Computed values

Formula & Space group & Case & Method & Remark & Result \\
\hline
CeRh$_{2}$P$_{2}$(100) surface & P4/nmm, No. 129 & 8.2 Å slab & WC & doubtful: it includes the strain energy of another functional's geometry & surface energy 1.37 J/m² \\
BaCeO$_{3}$(001) surface & Pnma, No. 62 & 6.2 Å slab & DFT (PBEsol) & - & electron affinity 2.76 eV \\
TiAl3-type VPd$_{3}$(100) surface & - & 5.7 Å slab & DFT (PBEsol) & - & net moment 0.40 μB per atom \\
face-centered cubic Pt(001) surface & - & 13.7 Å slab & DFT (PBEsol) & - & mean distance to the nearest neighbour 2.747 Å; distance between the film's outermost nuclei 11.63 Å; shortest distance between two atoms 2.731 Å \\